Compound & Symmetry & Case & Method & Substitution energy [eV] \\
\hline
AlBe$_{4}$Co & F-43m & Pd-for-Co substitution (PdCo), substituted fraction x = 1/8 & DFT (PBEsol) & -0.03 \\